Simulation summary

* Ta₂Ru₅Co in P4/mmm, no. 123: DFT (PBEsol) electronic DOS in a window of about ±0.2 eV centered on the Fermi energy 1.127 states/eV per atom
* Nb₃Mo₂Ru₅ in P4/mmm, no. 123: OFR2 electronic DOS in a window of about ±0.2 eV centered on the Fermi energy 1.113 states/eV per atom
* Au₂Ni₃B₂ in C2/m, no. 12: TASK electronic DOS in a window of about ±0.2 eV centered on the Fermi energy 0.341 states/eV per atom
* Zr8W in I4/mmm, -0.5% biaxial strain in the (001) plane: r2SCAN meta-GGA electronic DOS in a window of about ±0.2 eV centered on the Fermi energy 1.548 states/eV per atom, total energy per atom referenced to zero strain 0.279 meV atom⁻¹, direction-averaged in-plane stress σ_ip (positive for tension) -0.415 GPa
* Mn3FePd4 in P2/m, +0.5% biaxial strain in the (001) plane: vdW-DF2 electronic DOS in a window of about ±0.2 eV centered on the Fermi energy 0.675 states/eV per atom, electron spin polarization in an energy window around E_F -54.21 %, maximum local spin moment 3.741 Bohr magnetons
* MgIn₂GeN₄ in Pmm2, no. 25, in the MgIn₂SnN₄ lattice: LAK electronic DOS in a window of about ±0.2 eV centered on the Fermi energy 0.046 states/eV per atom
* Hf₃Fe in Pm-3n, no. 223: r2SCAN meta-GGA (remark: not the ground state) electronic DOS in a window of about ±0.2 eV centered on the Fermi energy 1.111 states/eV per atom, electron spin polarization in an energy window around E_F 4.14 %, Hill shear modulus 28.71 GPa, E_VRH 79.32 GPa, stiffness matrix element C11 140.7 GPa, stiffness matrix element C12 97.01 GPa
* AgCo₃Al₄ in P4/mmm, no. 123: r2SCAN meta-GGA electronic DOS in a window of about ±0.2 eV centered on the Fermi energy 0.449 states/eV per atom, Hill shear modulus 78.92 GPa, E_VRH 203.0 GPa, stiffness matrix element C11 295.8 GPa, stiffness matrix element C12 85.58 GPa, stiffness matrix element C13 132.7 GPa
* MgIrRhAl in F-43m, no. 216, +3% biaxial strain parallel to (001): SCAN electronic DOS in a window of about ±0.2 eV centered on the Fermi energy 0.256 states/eV per atom, ⟨v_F⟩ 9.698 10⁵ m/s, total energy per atom referenced to zero strain 28.88 meV atom⁻¹, direction-averaged in-plane stress σ_ip (positive for tension) 11.12 GPa
* AuCu4 in I4/mmm: vdW-DF-C09 electronic DOS in a window of about ±0.2 eV centered on the Fermi energy 0.279 states/eV per atom
* AlHfTi₂N₄ in P2/m, no. 10: r2SCAN meta-GGA electronic DOS in a window of about ±0.2 eV centered on the Fermi energy 0.374 states/eV per atom
* Co4Ni5 in I4/mmm: SOGGA electronic DOS in a window of about ±0.2 eV centered on the Fermi energy 1.001 states/eV per atom, electron spin polarization in an energy window around E_F -68.44 %, maximum local spin moment 1.642 Bohr magnetons
* L12 ScIr3 in Pm-3m: DFT (PBEsol) electronic DOS in a window of about ±0.2 eV centered on the Fermi energy 1.016 states/eV per atom, ⟨v_F⟩ 4.058 10⁵ m/s, Hill shear modulus 128.9 GPa, E_VRH 334.0 GPa, stiffness matrix element C11 372.3 GPa, stiffness matrix element C12 222.8 GPa
* BF₂ in P4₂/mnm, no. 136: DFT-LDA electronic DOS in a window of about ±0.2 eV centered on the Fermi energy 0.583 states/eV per atom
* Pd₂Se₃ in R-3m, no. 166, at p = 1 GPa: mBEEF electronic DOS in a window of about ±0.2 eV centered on the Fermi energy 0.516 states/eV per atom
* Zr₆Ge₂N in P-31m, no. 162, (11-20) in-plane biaxial strain of +2%, no out-of-plane cell relaxation: r²SCAN+SOC electronic DOS in a window of about ±0.2 eV centered on the Fermi energy 0.819 states/eV per atom